Simulation summary

Within r2SCAN+rVV10, t-PbZr₀.₅Ti₀.₅O₃(001) (space group P4mm) between Co-terminated CoAl(001) electrodes in short circuit (17 cation planes thick, ending in PbO, ordered alloy, CsCl-type CoAl strained to fit the film, abrupt single-domain model) (remark: not checked against measurements; sensitive to spin) is found to have a D-field in the middle of the film of 79.0 μC cm⁻².